DFT results

- amorphous SiO2 with 4.1×10¹⁴ OH/cm², reaction O-H* + Hf(NMe2)4 → O-Hf(NMe2)3* + HNMe2 (Hf(NMe2)4 = tetrakis(dimethylamido)hafnium) at a full inhibitor layer of methanesulfonic acid (bound by MeSO3H + OH* → CH3SO3* + H2O; 3.4 per nm²), lateral cell area: 1.45 nm²: r2SCAN+rVV10 (remark: not checked against measurements; from a constrained structure, not a true saddle; one patch of a glass that a learned potential made; the slab has a lower form) ETS − E(separated reactants) 0.73 eV, ETS − EIS, with the adsorbed state as initial state (IS) 1.63 eV